At the Boltzmann equation in r2SCAN+U, with O's mass set to 55 level, spinel cobalt manganite (temperature: 300, mass of: O, mass: 55.0) (remark: without scattering by spins) shows a Tr(κph)/3 at room temperature from the phonon Boltzmann equation at the r2SCAN+U level, with one atomic species assigned a different mass of 14.15 W/(m K), a κL along the highest-κL direction with one element's mass modified (BTE, r²SCAN+U, 300 K) of 16.35 W/(m K), a r2SCAN+U BTE phonon thermal conductivity κph in the direction of poorest heat conduction at room temperature, with one element's atomic mass changed of 9.73 W/(m K), a ratio of κph in the most conductive direction to that in the least conductive at room temperature with one element assigned a different mass (BTE, r2SCAN with Hubbard U) of 1.68, an isotopically pure κ_lat at room temperature (orientational average, phonon BTE, r²SCAN+U, mass substitution on one element) of 14.16 W/(m K) and a κ_lat(300 K) along the a axis from the BTE with r2SCAN+U force constants and mass substitution on one element of 16.35 W/(m K).
According to Boltzmann equation in r2SCAN+U, with Sr's mass set to 40.1, SrCu3O4 (Pm-3n) (temperature: 300, mass of: Sr, mass: 40.1) (remark: without scattering by spins) has a Tr(κph)/3 at room temperature from the phonon Boltzmann equation at the r2SCAN+U level, with one atomic species assigned a different mass of 12.41 W/(m K), a κL along the highest-κL direction with one element's mass modified (BTE, r²SCAN+U, 300 K) of 12.41 W/(m K), a r2SCAN+U BTE phonon thermal conductivity κph in the direction of poorest heat conduction at room temperature, with one element's atomic mass changed of 12.41 W/(m K), a ratio of κph in the most conductive direction to that in the least conductive at room temperature with one element assigned a different mass (BTE, r2SCAN with Hubbard U) of 1.00, an isotopically pure κ_lat at room temperature (orientational average, phonon BTE, r²SCAN+U, mass substitution on one element) of 12.57 W/(m K) and a κ_lat(300 K) along the a axis from the BTE with r2SCAN+U force constants and mass substitution on one element of 12.41 W/(m K).
At the Boltzmann equation in r2SCAN+U, with Mg's mass set to 52 level, magnesium dititanate (C2/c) (temperature: 300, mass of: Mg, mass: 52.0) shows a Tr(κph)/3 at room temperature from the phonon Boltzmann equation at the r2SCAN+U level, with one atomic species assigned a different mass of 7.61 W/(m K), a κL along the highest-κL direction with one element's mass modified (BTE, r²SCAN+U, 300 K) of 8.45 W/(m K), a r2SCAN+U BTE phonon thermal conductivity κph in the direction of poorest heat conduction at room temperature, with one element's atomic mass changed of 7.18 W/(m K), a ratio of κph in the most conductive direction to that in the least conductive at room temperature with one element assigned a different mass (BTE, r2SCAN with Hubbard U) of 1.18, an isotopically pure κ_lat at room temperature (orientational average, phonon BTE, r²SCAN+U, mass substitution on one element) of 7.68 W/(m K) and a mean phonon Γ/ω at room temperature (r2SCAN+U BTE, atomic mass of one species altered) of 2.43 %.
At the Boltzmann equation in r2SCAN+U, with Cu's mass set to 300 level, Cu11Mn13O32 (R3) (temperature: 300, grain: 50, mass of: Cu, mass: 300.0) (remark: without scattering by spins) shows a Tr(κph)/3 at room temperature from the phonon Boltzmann equation at the r2SCAN+U level, with one atomic species assigned a different mass of 1.75 W/(m K), a κL along the highest-κL direction with one element's mass modified (BTE, r²SCAN+U, 300 K) of 1.87 W/(m K), a r2SCAN+U BTE phonon thermal conductivity κph in the direction of poorest heat conduction at room temperature, with one element's atomic mass changed of 1.69 W/(m K), a ratio of κph in the most conductive direction to that in the least conductive at room temperature with one element assigned a different mass (BTE, r2SCAN with Hubbard U) of 1.11, an isotopically pure κ_lat at room temperature (orientational average, phonon BTE, r²SCAN+U, mass substitution on one element) of 1.76 W/(m K) and a κ_lat(300 K) along the a axis from the BTE with r2SCAN+U force constants and mass substitution on one element of 1.69 W/(m K).